HSE06 run on Co2C in Pbcn, #60, on the lattice of Co2N finished: density of states within about 0.4 eV of the Fermi level = 0.655 states/eV per atom
r²SCAN run on Y3Pd2Mg7 in R-3m, #166 finished: density of states within about 0.4 eV of the Fermi level = 0.789 states/eV per atom
PBEsol run on Ti3CrCN in Amm2, #38, spins up-up-down finished: density of states within about 0.4 eV of the Fermi level = 0.594 states/eV per atom, spin polarisation near the Fermi level = -0.59 %, largest spin moment on one atom = 0.401 μB, energy relative to the parallel start = -1.521 meV per Cr atom
N12 run on FePt5 in Cmmm, #65, spins alternating (110) planes finished: density of states within about 0.4 eV of the Fermi level = 1.143 states/eV per atom, largest spin moment on one atom = 3.056 μB